Simulation summary

r²SCAN+D4 run on K2NaH2F in Cmcm finished: reciprocal of the direction-averaged inverse hole effective mass = 2.808 m_e, maximum zone-centre phonon frequency ω_max of the modelled cell = 859.0 cm-1, enthalpy of mixing ΔH_mix from the I4/mmm end members K₃H₂F and Na₃H₂F = 30.69 meV atom⁻¹
DFT (r2SCAN) run on NaBC in P63/mmc finished: lowest q = 0 optical phonon frequency ν_opt (minus sign if imaginary) = 161.7 cm-1, mean electronic dielectric constant ε∞ = 7.796, long-wavelength index of refraction (isotropic average) = 2.792
DFT (r2SCAN) run on CsCuTe in P-6m2 finished: formation energy = -0.70 eV/atom
DFT-PBEsol run on BaMgPt2Al in I-4m2 finished: lowest q = 0 optical phonon frequency ν_opt (minus sign if imaginary) = 84.43 cm-1, 300 K lattice-scattering resistivity in the basal plane = 14.96 micro-ohm cm, phonon resistivity ρph parallel to c at T = 300 K = 16.95 micro-ohm cm, electron-phonon coupling constant λ = 0.307, electron MFP at 300 K = 9.986 nm
PET-OMAD-S (machine-learned potential) run on Ag2ZnGeSeS3 in Cm finished: maximum zone-centre phonon frequency ω_max of the modelled cell = 358.8 cm-1, enthalpy of mixing ΔH_mix from the I4̄2m end members Ag₂ZnGeS₄ and Ag₂ZnGeSe₄ = 1.924 meV atom⁻¹
hybrid DFT (HSE06) run on ZrZnCu4 in F-43m finished: density of electronic states g(E) within roughly 0.2 eV on either side of the Fermi level = 0.185 states/eV per atom, shear modulus (VRH average) = 60.73 GPa, VRH Young's modulus = 157.5 GPa, elastic modulus C11 = 190.2 GPa, elastic modulus C12 = 98.45 GPa, elastic modulus C44 = 73.27 GPa
DFT-PBEsol run on WRh2 in Immm, on the lattice of WCo2 finished: lowest q = 0 optical phonon frequency ν_opt (minus sign if imaginary) = 178.3 cm-1
PET-OMat-S (machine-learned potential) run on Ba₂Ni₂In in R3̄m, no. 166, at 4 GPa finished: lowest q = 0 optical phonon frequency ν_opt (minus sign if imaginary) = 34.96 cm-1
DFT-PBEsol run on Mg3Cu2In in P4/mmm, -1.5% biaxial strain in the (001) plane finished: mean atomic volume = 17.2 Å³/atom
MVS run on HgZn₅S₅Se in P3m1, no. 156 finished: electron effective mass m* = 0.24 m_e
WC run on SrCoF6 in R-3m finished: theoretical energy gap = 0.00 eV
r²SCAN+D3(BJ)-ATM+SOC run on ordered BeS₀.₂Se₀.₈ in R3m, no. 160 finished: formation energy = -0.99 eV/atom
r²SCAN+rVV10 run on RhCo2Sn in P4/mmm finished: mean atomic volume = 14.0 Å³/atom
DFT (r2SCAN) run on CoGe2 in I4/mcm finished: density of electronic states g(E) within roughly 0.4 eV on either side of the Fermi level = 0.421 states/eV per atom, ħω_p (directional average) = 4.913 eV, ħω_p,ab = 5.278 eV, c-axis unscreened plasma energy = 4.087 eV, orientationally averaged ρλ figure of merit = 12.67 10⁻¹⁶ Ω m², basal-plane ρλ = 11.19 10⁻¹⁶ Ω m²
DFT (r2SCAN) run on BaTa₂As₂O₁₁ in R3̄m, no. 166, -1.2% biaxial strain in the (11-20) plane finished: theoretical minimum direct energy gap = 3.321 eV
DFT (r2SCAN) run on ordered Ba₀.₅Sr₀.₅FeS₃ in Fm3̄m, no. 225 (remark: doubtful) finished: bulk modulus B0 = 66 GPa
DFT-PBEsol run on ordered SrMgZnSi₁.₅Ge₀.₅ in C2, no. 5 finished: Debye temperature ΘD from the average sound velocity = 366.8 K
hybrid DFT (HSE06) run on In₃Au₆BiSb₂ in P1, no. 1 finished: mean atomic volume = 22.3 Å³/atom
LAK run on WC-type RuB, +3.6% biaxial strain in the (11-20) plane finished: density of electronic states g(E) within roughly 0.2 eV on either side of the Fermi level = 0.296 states/eV per atom, mean carrier speed at the Fermi energy = 6.310 10⁵ m/s, E(ε) − E(0) = 51.97 meV atom⁻¹, avg. in-plane stress (+ = tension) = 21.29 GPa
Stillinger-Weber (force field) run on 4H-ZnS in P63mc, +2.4% uniaxial strain along [11-20] finished: E(ε) − E(0) = 2.126 meV atom⁻¹, longitudinal stress in uniaxial tension (+) or compression (−) = 1.561 GPa
DFT (r2SCAN) run on MnIn in P6/mmm, no. 191 finished: lowest q = 0 optical phonon frequency ν_opt (minus sign if imaginary) = 53.85 cm-1
DFT (r2SCAN) run on PbMg4SeTe4 in I4/mmm, at 4 GPa finished: lowest q = 0 optical phonon frequency ν_opt (minus sign if imaginary) = 34.41 cm-1
DFT-PBEsol run on ZnSc₂InN in P4/mmm, no. 123 finished: speed of sound (longitudinal, polycrystalline) = 5.815 km/s, aggregate shear-wave velocity VS = 3.408 km/s, Debye temperature ΘD from the average sound velocity = 443.9 K
DFT (LDA) run on LaRhPb₃ in I4mm, no. 107 finished: mean atomic volume = 26.3 Å³/atom